Computed values

brannerite-type V₂CdO₆, vanadium-on-Cd antisite, in the growth that favours it most / r2SCAN with HSE06 band edges (remark: further charges may be stable) / formation energy E_f of the defect with charge +3 for a Fermi level at the top of the valence band: -5.75 eV / formation energy E_f of the defect with charge +2 for a Fermi level at the top of the valence band: -3.75 eV / formation energy E_f of the defect with charge +1 for a Fermi level at the top of the valence band: -2.01 eV / formation energy E_f of the defect with charge 0 for a Fermi level at the top of the valence band: 0.66 eV